Simulation summary

Within GGA-PBEsol, SmPO$_4$ (samarium(III) phosphate) [P2$_1$/c, No. 14] (remark: of the electrons alone, at long wavelengths) is found to have an index of refraction of 1.89 and a birefringence of 0.0766. Within RPBE, Ca$_3$Al$_2$Si$_3$O$_{12}$ [Ia$\bar{3}$d, No. 230] (remark: of the electrons alone, at long wavelengths) is found to have an index of refraction of 1.79 and a birefringence of 0.000. In experiments on Ca3Al2Si3O12 (Ia-3d), the refractive index is 1.734 (grossular, at 589 nm, synthetic). ZrSiO$_4$ (zirconium(IV) silicate) [I4$_1$/amd, No. 141] (structure relaxed at the r²SCAN level) was studied in GGA-PBEsol (remark: on the structure from r²SCAN, of the electrons alone, at long wavelengths), where its index of refraction equals 2.05 and its birefringence equals 0.0533. Experimentally, it has a refractive index of 1.95 (zircon, average value) and a size of the birefringence of 0.055 (zircon, single crystal, visible). monazite lanthanum(III) phosphate (lattice parameters and atomic positions from r2SCAN+rVV10) was studied in r2SCAN meta-GGA (remark: of the electrons alone, at long wavelengths), where its index of refraction equals 1.83 and its birefringence equals 0.0569. As measured, it has a refractive index of 1.84 (monazite, at 589 nm, greatest principal value). Within RPBE, zinc-blende ZnSe [F$\bar{4}$3m, No. 216] (remark: of the electrons alone, at long wavelengths) is found to have an index of refraction of 2.68 and a birefringence of 0.000. When ZnSe (F-43m) is measured, the refractive index is 2.44 (at 2300 nm). alpha-caesium chloride was studied in GGA-PBE (remark: of the electrons alone, at long wavelengths), where its index of refraction equals 1.66 and its birefringence equals 0.000. In the lab, CsCl (Pm-3m) shows a refractive index of 1.606 (cubic, single crystal, at 10000 nm, 298 K). TbMnO3 [Pnma] was studied in PBE+D3 (remark: of the electrons alone, at long wavelengths), where its index of refraction equals 2.96 and its birefringence equals 0.408. Within revPBE, BaMnO$_3$ (barium manganese trioxide) [P6$_3$mc, No. 186] (remark: of the electrons alone, at long wavelengths) is found to have an index of refraction of 2.33 and a birefringence of 0.739.